First-principles data

r2SCAN run on tetragonal Ru2Al3 in I4/mmm, no. 139, (110)-oriented surface, film 6.5 angstroms in thickness finished: electronic density of states near the Fermi level (within about 0.2 eV) = 0.488 states/eV per atom
LDA run on trigonal InAuCuBi in P3m1, no. 156, (11-20)-oriented surface, film 8.7 angstroms in thickness finished: electronic density of states near the Fermi level (within about 0.2 eV) = 0.554 states/eV per atom
r2SCAN run on rhombohedral Ba2Pd6GaAl in R-3, no. 148 finished: electronic density of states near the Fermi level (within about 0.2 eV) = 0.239 states/eV per atom
rev-vdW-DF2 run on Ca3PdIn3Sn2 in P-62m, (10-10) surface, 13.1 Å film (remark: doubtful) finished: electronic density of states near the Fermi level (within about 0.2 eV) = 0.520 states/eV per atom